Calculations on a shorted capacitor of polar (Pca21) Hf0.5Zr0.5O2 (001) between W(110) electrodes (8 cation planes thick, ordered alloy, bcc W strained to fit the film, abrupt single-domain model, polarization counted from cubic fluorite, with Mg in place of all the outermost cations and 1 O removed for each outermost cation at its top interface, polarized away from the top interface, at the interface that the polarization points toward) with r²SCAN+rVV10 (remark: not checked against measurements; the film became distorted at an interface) yield an areal density of contacts from the film's O to the electrode's W of 8.8 per nm², a shortest length of contacts from the film's O to the electrode's W of 2.01 Å, a mean length of contacts from the film's O to the electrode's W of 2.08 Å, an areal density of contacts from the film's Zr to the electrode's W of 15.1 per nm², a shortest length of contacts from the film's Zr to the electrode's W of 2.85 Å and a mean length of contacts from the film's Zr to the electrode's W of 3.28 Å.